r2SCAN, against HSE06's band edges predicts that interstitial O in ErVO4 [I41/a] (remark: 4f levels left out) has a defect's donor level, below the conduction-band bottom of 3.16 eV, a defect's acceptor level, above the valence-band top of 2.71 eV and a defect's deepest level, from the nearer band edge of 1.56 eV.
DFT-r2SCAN predicts that rock-salt MnN [Fm-3m] has a net moment of 0.0 μB/atom.